First-principles data

| Compound | Case | Functional | Remark | Result |
|---|---|---|---|---|
| pristine Si(001)(2×1) | band of the symmetric B-H stretch of BH2 bonded to two Ge (one mode per cell) at the reacting site after the step BH3(g) → BH2* + H* (at the two atoms of one dimer (bare Ge and bare Ge)), in-plane cell area of 2.4 nm² | r²SCAN+rVV10 | the product may have lower forms | harmonic frequency 2514 cm^-1; ν_anh (Morse estimate) 2411 cm^-1; ω_harm (D in place of H) 1815 cm^-1 |
| a-SiO2 terminated by OH at an areal density of 4.1 nm⁻² | band of the O-H stretch of OH bonded to Si (2 modes per cell) at the reacting site before the step O-H* + SiPh(OMe)3 → O-SiPh(OMe)2* + MeOH, in-plane cell area of 1.5 nm² | DFT-PBEsol | such values missed their lab check in r2SCAN+rVV10; one small patch, and a learned potential made the glass | intensity-weighted mean harmonic frequency 3742 cm^-1 |